DFT results

1. K₂HgTe₂ in Pbam, orthorhombic: r²SCAN+rVV10 energy of formation -0.85 eV per atom
2. Na₄TlCl₅ in C2/m, monoclinic: r²SCAN+rVV10 theoretical least direct gap 4.28 eV
3. Rb₂MgCrF₆ in P4/mbm, tetragonal: r²SCAN+U density 4.21 g/cm³, energy above competing phases 32 meV/atom
4. La3Al2I2 in C2/m: PBE theoretical band gap 0.00 eV
5. Nb₄NiSi in P4/mcc, tetragonal: r²SCAN net moment 0.00 μB per atom
6. Sr₄NiCo₂O₉ in Cm, monoclinic: r²SCAN volume 12.6 Å³ per atom
7. NaMn₂AlO₆ in Cmcm, orthorhombic: r²SCAN+rVV10 volume 11.5 Å³ per atom
8. RbPtCrF₆ in F4̄3m, cubic: r²SCAN+U volume 15.7 Å³ per atom